Computed values

The (100) surface of HfZrAs2S2 (Imm2) (3.6 Å film) was studied in hybrid DFT (HSE06) (remark: doubtful: the gap is so narrow that the bands may be crossed or inverted), where its calculated direct band gap equals 0.071 eV.